Q: What does PBEsol give for diffusion of the Si vacancy along the (211) twin boundary in C11b WSi2 (remark: not checked against measurements)?
A: The segregation energy relative to the same defect in bulk WSi2 (negative = favourable) is -1.02 eV.